| Formula | System | Functional | Remark | Absolute height of the 1st of 2 peaks in the oxygen K-edge absorption spectrum [Mb] | O K-edge absorption cross section at the 2nd of 2 peaks [Mb] |
|---|---|---|---|---|---|
| non-crystalline In2O3 | O atom (neighbours In at 2.06 Å (which has 5 O), In at 2.07 Å (5 O), In at 2.07 Å (6 O); 2.51 Å from the defect) at an O vacancy (charge 0; the missing O was bonded to 4 In; nearest metals In at 1.9 Å, In at 2.0 Å, In at 2.4 Å, In at 2.5 Å and In at 3.6 Å), broadened by 1 eV, energy scale aligned to the experimental peak of ZnO | r²SCAN with half a core hole | not checked against measurements; a learned potential made the glass; it may ionize in a larger cell | 0.85 | 0.93 |